First-principles data

Compound & Symmetry & Method & Remark & Result \\
\hline
Ba$_{2}$SeO$_{5}$ & I4mm & r2SCAN shifted to the HSE06 gap & - & direct absorption edge (α = 1 μm⁻¹) 4.67 eV; calculated absorption onset relative to the band gap 0.81 eV; direct absorption edge (α = 10 μm⁻¹) 5.72 eV; α$_{direct}$ at λ = 589 nm 0.00 per μm; ideal PCE at 0.5 μm absorber thickness (direct transitions only) 0.0 % \\
C$_{38}$H$_{12}$F$_{10}$N$_{4}$ & P$\bar{1}$ & r2SCAN+rVV10 & - & volume per atom 10.6 A^3/atom \\
Mg$_{3}$AgZn$_{8}$ & R3m & r2SCAN meta-GGA & - & electronic density of states at the Fermi level N(E$_{F}$) 0.22 per eV per atom \\
AuZr$_{6}$N$_{4}$ & Cmcm & r2SCAN meta-GGA & - & electronic density of states at the Fermi level N(E$_{F}$) 0.38 per eV per atom \\
ordered W$_{0.75}$Mo$_{0.25}$SeS & P$\bar{6}$m2 & r2SCAN+rVV10 shifted to the HSE06 gap & - & calculated absorption onset relative to the band gap 0.98 eV; direct absorption edge (α = 10 μm⁻¹) 2.20 eV; α$_{direct}$ at λ = 589 nm 6.6 per μm; ideal PCE at 0.5 μm absorber thickness (direct transitions only) 10.4 % \\
LaPt$_{6}$Ge$_{3}$Si & P$\bar{6}$m2 & r2SCAN meta-GGA & - & incompressibility 186 GPa \\
PdTe$_{4}$ & Pmna & r2SCAN+rVV10 & - & incompressibility 41 GPa \\
Y$_{5}$NbN$_{6}$ & C2/m & r2SCAN meta-GGA & - & real part of the dielectric function at 633 nm 1.3; Im(ε) at 633 nm 2.7 \\
Ba$_{2}$Ag$_{2}$In & Immm & r2SCAN meta-GGA & - & single-crystal elastic constant C11 58.4 GPa; single-crystal elastic constant C12 29.9 GPa; single-crystal elastic constant C13 24.0 GPa; single-crystal elastic constant C22 38.8 GPa; single-crystal elastic constant C23 23.8 GPa; single-crystal elastic constant C33 50.3 GPa \\
Ca$_{3}$Au$_{4}$Zn$_{2}$In$_{2}$ & P$\bar{3}$m1 & r2SCAN meta-GGA & - & interband contribution to ε$_{2}$ at 3 eV 9.3; interband contribution to ε$_{2}$ at 5 eV 5.0 \\
Rb2KZn2F7 & I4/mmm & r2SCAN shifted to the HSE06 gap & - & long-wavelength refractive index 1.47; electronic dielectric constant 2.17; refractive index at 589 nm 1.48; long-wavelength Δn 0.000; birefringence at a wavelength of 589 nm 0.000; Abbe value 96 \\
Y2ScAl2 & P4/mbm & r2SCAN meta-GGA & metallic, and in good metals electrons carry most of the heat & B/G ratio 1.52; longitudinal sound velocity v$_{L}$ 5.83 km s⁻¹; v$_{t}$ 3.45 km s⁻¹; average acoustic velocity 3.82 km s⁻¹; Debye temp. 388 K; glass limit of κ$_{lat}$ 0.82 W/(m K) \\
In3CrZr3S8 & P21/m & r2SCAN meta-GGA & - & occupation n_5s per In atom 1.7; normalized first moment of the occupied In 5s projected density of states about E$_{F}$ -4.45 eV; occupation n_5p per In atom 1.0; occupation n_3d per Cr atom 4.7; normalized first moment of the occupied Cr 3d projected density of states about E$_{F}$ -3.43 eV; occupation n_4d per Zr atom 2.7 \\
TiRh$_{4}$Pt$_{4}$ & Cm & r2SCAN meta-GGA & - & mean Bader atomic volume of titanium 8.7 Å^3; mean Bader atomic volume of rhodium 14.1 Å^3; mean Bader atomic volume of platinum 16.4 Å^3 \\
Zn$_{3}$(AsO$_{4}$)$_{2}$ & C2/c & r2SCAN meta-GGA & - & mean Bader atomic volume of zinc 10.9 Å^3; mean Bader atomic volume of arsenic 7.7 Å^3; mean Bader atomic volume of oxygen 15.6 Å^3 \\
CsLi$_{2}$Ca$_{2}$Br$_{7}$ & I4/mmm & HSE06 hybrid DFT & - & calculated electronic band gap 5.80 eV \\
Mg$_{2}$PSe & Cm & r2SCAN meta-GGA & - & volume per atom 24.2 A^3/atom \\
Sr$_{2}$CrPt$_{4}$Ge$_{3}$ & P$\bar{4}$m2 & r2SCAN meta-GGA & - & largest sphere-integrated spin magnetisation 3.35 μ_B \\
ZrGeTe$_{3}$Se & Cmc2$_{1}$ & r2SCAN with spin–orbit coupling & - & SOC-induced valence-band spin splitting 36 meV; valence-band spin-splitting strength α$_{v}$ 0.83 eV Å; conduction-band spin splitting 0.00 meV \\
Sc$_{2}$HfCuAu$_{2}$Zn$_{3}$ & Amm2 & r2SCAN meta-GGA & - & occupation n_5d per Au atom 9.5; normalized first moment of the occupied Au 5d projected density of states about E$_{F}$ -5.61 eV; occupation n_3d per Zn atom 10; normalized first moment of the occupied Zn 3d projected density of states about E$_{F}$ -7.29 eV \\
AuZn$_{5}$Ga$_{2}$ & Cm & r2SCAN meta-GGA & - & absorption cross section per unit volume of a small sphere in water from 400 to 700 nm 9.3 μm²/μm³; absorption cross section per unit volume of a small sphere in water from 700 to 1350 nm 2.8 μm²/μm³ \\
Y$_{2}$MgIn & P4/mmm & r2SCAN meta-GGA & - & mean Bader atomic volume of yttrium 20.6 Å^3; mean Bader atomic volume of magnesium 27.3 Å^3; mean Bader atomic volume of indium 38.9 Å^3 \\
FeNi & C2/m & r2SCAN meta-GGA & - & iron electric field gradient (V$_{zz}$) 1.30 ×10²¹ V/m²; Fe quadrupolar asymmetry parameter η$_{Q}$ 0.73; nickel electric field gradient (V$_{zz}$) 1.47 ×10²¹ V/m²; Ni quadrupolar asymmetry parameter η$_{Q}$ 0.51; Ni quadrupolar coupling constant C$_{Q}$ (absolute value) 5.78 MHz; position of the highest-frequency peak in the nickel NQR spectrum 3.01 MHz \\
hydroboracite (CaMgB$_{6}$O$_{8}$(OH)$_{6}$·3H$_{2}$O) & - & r2SCAN meta-GGA & - & occupation n_1s per H atom 0.4; centre of gravity of the occupied H 1s states with respect to the top of the valence band -6.46 eV; occupation n_2p per B atom 1.1; centre of gravity of the occupied B 2p states with respect to the top of the valence band -5.07 eV; occupation n_2p per O atom 5.0; centre of gravity of the occupied O 2p states with respect to the top of the valence band -3.16 eV \\